First-principles data

Formula	Space group	System	Functional	Remark	Result
CCl$_4$	I$\bar{4}$2m	-	LDA+SOC	doubtful	hole mass (harmonic mean over directions) 3.102 m_e
Cu$_2$Pt$_3$Fe	P4/mmm	-	HSE12s	-	volume 13.8 Å³ per atom
Sn$_2$CaO$_5$	C2/c	-	HSE06	-	calculated smallest direct gap 3.314 eV
SnGeSe2	Pmn21	+1% uniaxial strain along [100]	r²SCAN	-	calculated band gap 0.84 eV
WMo$_3$Se$_8$	Pm	-	HSE06+D3	-	density 7.563 g/cm³; mean distance to the nearest neighbour 2.507 Å
Ni5Cu7	P3m1	-2.4% biaxial strain in the (0001) plane	GGA-PBEsol	-	volume 10.6 Å³ per atom
BiN$_2$F$_5$	Immm	(100) plane strained biaxially by +3%	rev-vdW-DF2	-	volume 18.9 Å³ per atom
AgNa2Cl3	P-3m1	on the lattice of KNa2Cl3	PBEsol0	-	calculated smallest direct gap 4.739 eV
WMoNb$_2$Se$_8$	Pm	(001) plane strained biaxially by +2%	r²SCAN+D3(BJ)	-	strain normal to the (001) plane -0.973 %
Al$_3$FePt$_2$Hf$_3$	P$\bar{6}$2m	-	GGA-PBEsol	-	lowest optical phonon at the zone centre (negative if imaginary) 98.40 cm⁻¹
PtSrH$_4$	Immm	+3.38% [001]/[100] shear strain	r²SCAN-L	-	calculated smallest direct gap 2.218 eV
Al$_2$Ga$_3$P$_2$Sb$_3$	I$\bar{4}$m2	-	HSE06	-	calculated smallest direct gap 0.921 eV
Mn$_3$Nb$_5$	P4/mmm	-	LDA	-	volume 14.5 Å³ per atom
ZrK$_2$PoO$_6$	P4/mmm	P4/mmm chemical order, 33% hetero-pairs	MGGAC	-	density of states within about 0.4 eV of the Fermi level 0.216 states/eV per atom
Ag$_3$Co$_5$	P3m1	FM ordering	GGA-PBEsol	-	volume 12.9 Å³ per atom
TiSb$_3$P	Pm	ε_[010] = +3%, uniaxial	GGA-PBEsol	-	volume 23.6 Å³ per atom
VTa$_2$HfC$_3$	R3m	-	r²SCAN	-	volume 12.2 Å³ per atom
Sn$_6$Cu$_5$Au	C2/m	+6.75% [001]/[010] shear strain	optB88-vdW	-	density of states within about 0.4 eV of the Fermi level 0.353 states/eV per atom
MoVTa$_4$	Amm2	-	r²SCAN	-	volume 16.9 Å³ per atom
Ti3Ta3C4	P3m1	-	r²SCAN	-	density 9.509 g/cm³; mean distance to the nearest neighbour 2.127 Å; lattice constant a 3.112 Å; lattice constant c 15.29 Å; mean distance from the Ta site to its first shell of neighbours 2.221 Å
CrAuTe4	P2/m	-	mTASK	-	magnetic moment 0.00 μB per atom
BiOBr	-	2D form, in the unit cell of BiOCl	HSE06@PBE	-	calculated band gap 3.45 eV
AgPt	Fd$\bar{3}$m	-	GGA-PBEsol	doubtful	density of states within about 0.2 eV of the Fermi level 0.488 states/eV per atom
In$_2$LuYO$_6$	P$\bar{3}$m1	-	r²SCAN+rVV10	-	calculated band gap 2.44 eV
Ga$_3$BP$_4$	I$\bar{4}$2m	-	r²SCAN	-	volume 17.8 Å³ per atom
Au$_2$Ge$_3$	P6$_3$/mmc	-	GGA-PBEsol	-	lattice constant a 4.271 Å; lattice constant c 12.46 Å; density 10.32 g/cm³; mean distance to the nearest neighbour 2.646 Å
PbCd2SSe2	Imm2	-	GGA-PBEsol	without LO-TO splitting	highest zone-center phonon 239 cm⁻¹
C$_{18}$H$_{14}$N$_2$O$_2$S$_2$	P2$_1$/c	-	r²SCAN+D3(BJ)	-	shear modulus (Hill average) 5.17 GPa; Young's modulus (Hill average) 13.86 GPa; Poisson's ratio (Hill average) 0.340
Zn$_2$AuAg$_3$O$_8$	P$\bar{1}$	-	r²SCAN	-	electron effective mass 1.00 electron masses
Al$_2$In$_4$N$_3$As$_3$	P3m1	-	revTPSS	doubtful: it includes the strain energy of another functional's geometry	formation energy -0.02 eV per atom
InGaAlTe3	Cm	-	HSE06+D3(BJ)	-	calculated band gap 1.78 eV
HfCaCl$_6$	R$\bar{3}$	-	HSE06	-	calculated band gap 5.48 eV